Calculated properties

According to optB88-vdW//r²SCAN+rVV10, the reaction RuO4 → RuO3* + O* at a full inhibitor layer of HCOOH (bound by HCOOH → CHO2* + ½ H2; 7.6 per nm²) on clean Ru(0001) (cell footprint 1.57 nm²) (remark: not checked against measurements; other bonds change too; the top may be a constrained point on the way into the layer) has a transition-state energy (relative to the separated reactants) of 0.03 eV and a shift of the transition-state energy by the inhibitor (inhibited less uninhibited surface, each at its best site) of 4.59 eV.